Calculated properties

## monoclinic gallium oxide, (In_Ga + S_O) complex, charge +1, spin 1/2, on the O site with 3 Ga at a mean 1.91 Å and the Ga site with 6 O at a mean 2.00 Å, about C1 symmetry, nucleus: Ga with 3 O at 1.81 to 1.83 Å and 1 S at 2.23 Å, 2.23 Å from the atom with the most spin
PBEsol on HSE06 geometries results
remark: this charge is never the stable one
⁶⁹Ga quadrupole coupling constant: 28.3 MHz
spin-up minus spin-down electron count in the atom's Voronoi cell: 0.003 electrons

## alpha-gallium nitride, Mo_Ga, charge +1, spin 1, about C3v symmetry, nucleus: Ga with 4 N at 1.93 to 1.98 Å, 3.24 Å from the atom with the most spin, mean of 6 alike
r2SCAN on HSE06 geometries results
⁶⁹Ga quadrupole coupling constant: 13.2 MHz
spin-up minus spin-down electron count in the atom's Voronoi cell: 0.013 electrons